First-principles data

PBE+D3(BJ) gives Bi1 Sb3 Se6 [No. 160] ((0001) in-plane biaxial strain of -3%) an elastic strain energy of 14.39 meV atom⁻¹ and a direction-averaged in-plane stress σip (positive for tension) of -2.950 GPa.

rev-vdW-DF2 predicts that Pt8GeSi7 [Pm] has a DOS near EF (about ±0.4 eV) of 0.256 states/eV per atom.

DFT-r2SCAN gives the tungsten molybdenum nitride WMoN2 [No. 25] (under uniaxial strain of +1.5% in the [100] direction, other dimensions fixed) a DOS near EF (about ±0.2 eV) of 0.521 states/eV per atom, a mean Fermi velocity ⟨vF⟩ of 5.465 10⁵ m/s, an elastic strain energy of 4.363 meV atom⁻¹ and a uniaxial stress (tension positive) of 9.305 GPa.

When unstrained CeRu2Si2 (ThCr2Si2 type, I4/mmm) is measured, a = 4.192, c = 9.78 Å. DFT-PBEsol predicts that CeRu2Si2 [I4/mmm] (-1% biaxial strain in the (001) plane) has an a of 4.113 Å, a unit cell dimension c of 9.676 Å, a density of 8.084 g/cm3, an average nearest-neighbor distance of 2.523 Å, a minimum first-shell coordination distance d_min of Ru of 2.361 Å and a largest Ru–ligand distance in the first coordination shell of 2.361 Å.

DFT-PBE predicts that the hafnium zirconium titanium nitride Hf2ZrTiN4 [No. 8] has a volume of 11.4 A^3/atom.

DFT-PBE gives Ge1 Si1 Sn1 [No. 8] ((100) in-plane biaxial strain of -0.8%) a calculated band gap of 0.00 eV.

optB88-vdW predicts that Co3Au3Sn2 intermetallic [No. 160] has a DOS near EF (about ±0.2 eV) of 0.889 states/eV per atom, a spin polarization around the Fermi energy of -49.80 % and a highest spin moment of any atom of 1.486 Bohr magnetons.

DFT-PBE predicts that the rhenium molybdenum oxide ReMoO6 [No. 129] ((001) in-plane biaxial strain of -1.5%) has a volume of 13.6 A^3/atom.

DFT-r2SCAN gives As1 Li3 O4 [No. 139] a hole effective mass (harmonic mean over directions) of 1.367 mₑ.

rSCAN predicts that the tungsten vanadium oxide WV3O8 [No. 47] (remark: doubtful: it includes the strain energy of another functional's geometry) has a heat of formation of -2.53 eV per atom.

DFT-PBEsol gives the scandium indium oxide ScInO3 [No. 161] ((0001) in-plane biaxial strain of +2%) a strain perpendicular to the (0001) plane of -1.992 %.

SevenNet-0 (machine-learned potential) gives the lutetium silver fluoride LuAgF4 [No. 166] a heat of formation of -3.05 eV per atom.

WC gives the strontium hafnium titanium oxide Sr2HfTiO6 [No. 38] (remark: doubtful) a hole effective mass (harmonic mean over directions) of 1.354 mₑ.

DFT-PBE gives Na2PbO2 [C2/c] (remark: without LO-TO splitting) a maximum zone-center phonon frequency (no LO-TO splitting) of 472 cm-1.

DFT-PBE gives the zirconium vanadium iron phosphide Zr2V3Fe9P7 [No. 174] an a of 9.139 Å and a unit cell dimension c of 3.582 Å.

DFT-PBEsol predicts that As1 Cl1 La1 Rb1 [No. 160] ((0001) in-plane biaxial strain of -0.5%) has an a of 4.410 Å, a unit cell dimension c of 23.23 Å, a density of 4.263 g/cm3, an average nearest-neighbor distance of 3.080 Å, a minimum first-shell coordination distance d_min of As of 2.885 Å and a largest As–ligand distance in the first coordination shell of 2.885 Å.